First-principles data

Compound & Symmetry & Functional & Excess of the least direct gap over the band gap by DD-r2SCANH [eV] \\
\hline
V$_{3}$TlO$_{8}$ & P2$_{1}$/m, No. 11 & DD-r2SCANH with spin-orbit coupling & 0.00 \\